Formula  Space group  Method  Remark  Mixing enthalpy with respect to Pmm2 BaPbTi$_{2}$O$_{6}$ and Pmm2 BaCaTi$_{2}$O$_{6}$ [meV/atom]
Ba2CaPbTi4O12  Fmm2  LDA+U  doubtful: it includes the strain energy of another functional's geometry  1.134